Within r²SCAN+rVV10, the reaction Ru(EtCp)(dmpd) → C14H19Ru* + H* (by C-H scission; Ru(EtCp)(dmpd) = (2,4-dimethylpentadienyl)(ethylcyclopentadienyl)ruthenium) on bare Mo(110) (1.12 nm² cell) is found to have a C–H separation at the saddle point for the bond that breaks of 1.51 angstrom, a TS imaginary frequency (lower bound) of 890 cm-1 and a ZPE correction to E_TS (reference: separated reactants) of -0.37 eV. The reaction CH3* + H* → CH4(g) (recombinative desorption) at two top atoms that surface each other across a trough (Ge-CH3 and Ge-H) on H-terminated Si(110) except at the reaction site (1.25 nm² cell) was studied in r²SCAN+rVV10, where its transition-state interatomic distance of the C–H bond made in the reaction equals 1.35 angstrom, its transition-state interatomic distance of the Ge–C bond broken in the reaction equals 2.27 angstrom, its transition-state interatomic distance of the Ge–H bond broken in the reaction equals 2.02 angstrom and its lower limit of the transition-state imaginary frequency equals 1225 cm-1. The reaction AlMe3 → C3H8Al* + H* (by C-H scission; AlMe3 = trimethylaluminium) on clean Cu(111) (0.88 nm² cell) was studied in r²SCAN+rVV10, where its C–H separation at the saddle point for the bond that breaks equals 1.67 angstrom, its TS imaginary frequency (lower bound) equals 1046 cm-1 and its ZPE correction to E_TS (reference: separated reactants) equals -0.15 eV. The reaction Si(nBu)(OH)3 → C4H11O3Si* + H* (by C-H scission; Si(nBu)(OH)3 = butyltrihydroxysilane) on bare Ru(0001) (1.01 nm² cell) was studied in r²SCAN+rVV10 (remark: crowded by its periodic images), where its C–H separation at the saddle point for the bond that breaks equals 1.50 angstrom and its TS imaginary frequency (lower bound) equals 931 cm-1. Within r²SCAN+rVV10, the reaction Et2S → C4H9S* + H* (by C-H scission; Et2S = diethyl sulfide) on bare W(110) (1.13 nm² cell) is found to have a C–H separation at the saddle point for the bond that breaks of 1.49 angstrom, a TS imaginary frequency (lower bound) of 1100 cm-1 and a ZPE correction to E_TS (reference: separated reactants) of -0.16 eV.